Computed values

Formula, Case, Theory, Remark, Calculated width of the largest electronic gap close to EF [eV]
ZrTiI4, "neutral Ti-on-Zr antisite in a sheet, 36-atom cell", HISS, "doubtful: the cells may be in different spin or electronic states, so their differences needn't come from the stated change", 0.434